Simulation summary

| compound | symmetry | theory | remark | highest Γ-point phonon frequency [cm⁻¹] |
|---|---|---|---|---|
| MnFe₂Ni | #156 | MEAM (force field) | without LO-TO splitting | 257 |